Calculated properties

Task: estimate the r2SCAN result for Gd3Sc5O12 [Ia-3d].
Answer: compression modulus 145 GPa

Q: What does r2SCAN+rVV10 give for CrSeCl [Pmmn]?
A: The compression modulus is 36 GPa.

Task: estimate the r2SCAN result for ordered ZrGe0.25Si1.75 [P-1].
Answer: compression modulus 129 GPa

Task: estimate the r2SCAN result for Ag2GaBO4 [I-4].
Answer: compression modulus 153 GPa